| Formula | Space group | System | Method | Remark | Result |
|---|---|---|---|---|---|
| W<sub>4</sub>Ir<sub>2</sub>PtAg | Pmm2, no. 25 | +0.5% biaxial strain in the (001) plane | PET-MAD-S 1.6 (machine-learned potential) | - | strain energy E<sub>s</sub> 1.215 meV atom⁻¹; average in-plane stress (tensile positive) 2.512 GPa |
| Ba2ZnF6 | I4/mmm | -3% biaxial strain in the (110) plane | PET-OMAD-S+D3(BJ) (machine-learned potential) | - | strain energy E<sub>s</sub> 7.688 meV atom⁻¹; average in-plane stress (tensile positive) -2.871 GPa |
| MgVF<sub>6</sub> | C2/m, no. 12 | +2% biaxial strain in the (100) plane | MACE-MPA-0+D3(BJ) (machine-learned potential) | - | strain energy E<sub>s</sub> 3.241 meV atom⁻¹; average in-plane stress (tensile positive) 1.758 GPa |
| LaBiO<sub>4</sub> | C2/c, no. 15 | +0.5% uniaxial strain along [010] | MACE-MPA-0 (machine-learned potential) | - | strain energy E<sub>s</sub> 0.133 meV atom⁻¹; uniaxial stress σ (positive in tension) 0.543 GPa |
| zircon-type lutetium vanadate | - | +1% uniaxial strain along [110] | r2SCAN | - | strain energy E<sub>s</sub> 0.311 meV atom⁻¹; uniaxial stress σ (positive in tension) 0.786 GPa |
| CaSb | P6<sub>3</sub>/mmc, no. 194 | +1.5% biaxial strain in the (0001) plane | WC | doubtful: the k-mesh, or the interpolation on it, may be too coarse | strain energy E<sub>s</sub> 3.522 meV atom⁻¹; average in-plane stress (tensile positive) 1.337 GPa |
| WMo<sub>2</sub>S<sub>2</sub>Se<sub>4</sub> | Cm, no. 8 | -3.6% biaxial strain in the (001) plane, other dimensions held | rev-vdW-DF2 | - | strain energy E<sub>s</sub> 28.45 meV atom⁻¹; average in-plane stress (tensile positive) -6.872 GPa |
| eta-AuSn<sub>4</sub> | Ccce, no. 68 | +2.25% shear strain between [100] and [010] | PBEsol | doubtful | strain energy E<sub>s</sub> 0.004 meV atom⁻¹ |
| Cu<sub>2</sub>HgSiS<sub>2</sub>TeSe | P1, no. 1 | -4.5% biaxial strain in the (001) plane, other dimensions held | r2SCAN | - | strain energy E<sub>s</sub> 47.02 meV atom⁻¹; average in-plane stress (tensile positive) -8.214 GPa |
| InGa3Tl4Se8 | P3m1 | +0.5% biaxial strain in the (0001) plane | r2SCAN+D3(BJ) | - | strain energy E<sub>s</sub> 0.326 meV atom⁻¹; average in-plane stress (tensile positive) 0.408 GPa |
| Ge<sub>2</sub>S<sub>3</sub>Te | - | 2D form, -0.8% biaxial strain in its plane | PET-OMAD-S (machine-learned potential) | - | strain energy E<sub>s</sub> 1.460 meV atom⁻¹; average in-plane stress σ<sub>2D</sub> (+ tensile, − compressive) -0.860 N/m |
| TiTaFeCo | F-43m | -2% biaxial strain in the (001) plane | EAM (force field) | - | strain energy E<sub>s</sub> 1.769 meV atom⁻¹; average in-plane stress (tensile positive) -0.848 GPa |